When Fe_5 on the (101) face of α-cristobalite SiO2, single silanol number 4.9 OH/nm² (lowest form found, unreacted with the surface) is calculated with r2SCAN+rVV10 (remark: this method missed its lab check; rests on an intact structure that is metastable against reacting with the surface), the E_b = [n E_adatom/slab − E_cluster/slab − (n − 1) E_slab]/n is 1.66 eV, the formation energy per atom with respect to bulk metal is 2.42 eV, the binding energy per atom relative to free atoms (positive = bound) is 2.47 eV and the fragmentation energy into adsorbed clusters of 3 and 2 atoms is 3.83 eV. We ran rev-vdW-DF2 on the GaN(10-10)-supported Ru_6 cluster (bare support) (lowest form found, unreacted with the surface) (remark: the same calculation in r2SCAN+rVV10 missed its lab check; the intact adatom is only metastable; a larger cell may hold a lower, longer shape; the flat form isn't level) and found that its E_b = [n E_adatom/slab − E_cluster/slab − (n − 1) E_slab]/n is 1.94 eV and its ΔE for detaching one adatom to infinite separation on the surface is 2.68 eV. When the In_4 cluster on a 1T-HfS2 monolayer (lowest form found, unreacted with the surface) is calculated with rev-vdW-DF2 (remark: the same calculation in r2SCAN+rVV10 missed its lab check; a larger cell may hold a lower, longer shape), the E_b = [n E_adatom/slab − E_cluster/slab − (n − 1) E_slab]/n is -0.19 eV, the ΔE for detaching one adatom to infinite separation on the surface is -0.32 eV and the binding energy per atom relative to free atoms (positive = bound) is 2.15 eV. When a 3-atom Fe cluster on Si(111), with one CH3 on each top Si atom (lowest form found, unreacted with the surface) is calculated with r2SCAN+rVV10 (remark: this method missed its lab check; may include a change of the surface itself; an atom lies within the surface; the lowest form lies wholly beneath the top layer; the flat form isn't level), the E_b = [n E_adatom/slab − E_cluster/slab − (n − 1) E_slab]/n is 0.15 eV and the ΔE for detaching one adatom to infinite separation on the surface is 0.24 eV. When 2-atom palladium cluster on the (111) surface of aluminum (lowest form found, unreacted with the surface) is calculated with PBEsol (remark: the same calculation in r2SCAN+rVV10 missed its lab check), the E_b = [n E_adatom/slab − E_cluster/slab − (n − 1) E_slab]/n is 0.09 eV, the ΔE for detaching one adatom to infinite separation on the surface is 0.18 eV, the formation energy per atom with respect to bulk metal is -0.32 eV and the binding energy per atom relative to free atoms (positive = bound) is 4.77 eV. When 6-atom manganese cluster on the (111) surface of platinum (lowest form found, unreacted with the surface) is calculated with r2SCAN+rVV10 (remark: this method missed its lab check; the program warned about an electronic state), the E_b = [n E_adatom/slab − E_cluster/slab − (n − 1) E_slab]/n is -0.11 eV, the ΔE for detaching one adatom to infinite separation on the surface is -0.15 eV, the binding energy per atom relative to free atoms (positive = bound) is 4.16 eV, the fragmentation energy into adsorbed clusters of 4 and 2 atoms is -0.07 eV and the fragmentation energy into adsorbed clusters of 3 and 3 atoms is -0.26 eV. When a 5-atom Ru cluster on monolayer MoTe2 (lowest form found, unreacted with the surface) is calculated with rev-vdW-DF2 (remark: the same calculation in r2SCAN+rVV10 missed its lab check; an atom lies within the surface; includes the cost of raising sunken adatoms to the surface; rests on an intact structure that is metastable against reacting with the surface), the E_b = [n E_adatom/slab − E_cluster/slab − (n − 1) E_slab]/n is -0.15 eV and the ΔE for detaching one adatom to infinite separation on the surface is 0.20 eV. We ran r2SCAN+rVV10 on a 2-atom Zn cluster on bare RuAl(110) (lowest form found, unreacted with the surface) (remark: this method missed its lab check; the program warned about an electronic state; the slab's magnetism may be an artefact) and found that its E_b = [n E_adatom/slab − E_cluster/slab − (n − 1) E_slab]/n is 0.13 eV, its ΔE for detaching one adatom to infinite separation on the surface is 0.26 eV, its formation energy per atom with respect to bulk metal is -0.43 eV and its binding energy per atom relative to free atoms (positive = bound) is 2.12 eV.